Q: What does the study of a defect (r²SCAN, against HSE06's band edges, with one trapped carrier's self-interaction removed) give for the point defect Si_{V} in TmVO4 (#88)?
A: The photon energy at the acceptor emission maximum is 1.95 eV.